Simulation summary

HSE06 gives interstitial H near the interfaces of Hf0.5Zr0.5O2 over SiO2 on Si(001) (3.1 Å into the amorphous Hf0.5Zr0.5O2 from interface 2, the first interface of SiO2 with Hf0.5Zr0.5O2, bonded to 1 O at charge +1, bonded to 2 Hf + 1 Zr at charge -1) (remark: one site in one model; one charge is only metastable; the glass itself may hold the carrier; this method missed its lab check) a transition level above valence band of Si (+1/-1) of 1.14 eV, a transition level below conduction band of Si (+1/-1) of -0.02 eV, a transition level above valence band of amorphous SiO2 (+1/-1) of 4.62 eV, a transition level below conduction band of amorphous SiO2 (+1/-1) of 2.85 eV, a transition level above valence band of amorphous Hf0.5Zr0.5O2 (+1/-1) of 4.29 eV and a transition level below conduction band of amorphous Hf0.5Zr0.5O2 (+1/-1) of 1.02 eV.